Task: estimate the PBEsol on HSE06 geometries result for the Au–Sb complex (AuSi–SbSi) in Si (charge +1, spin 1/2, about Cs symmetry, nucleus: Si with 4 Si at 2.35 to 2.37 Å, 6.07 Å from the atom with the most spin, mean of 2 alike) (remark: the ground state is unsure; the isotropic part lacks core polarization).
Answer: Fermi-contact hyperfine coupling a for silicon-29 -13.6 MHz and ²⁹Si anisotropic hyperfine parameter b (with A∥ = a + 2b) -4.08 MHz